Simulation summary

1. rhombohedral Co4Pd (#166), (10-11)-oriented surface, film 4.4 angstroms in thickness: PBEsol mean distance to the nearest neighbour 2.341 Å, distance between the film's outermost nuclei 3.396 Å, shortest distance between two atoms 2.267 Å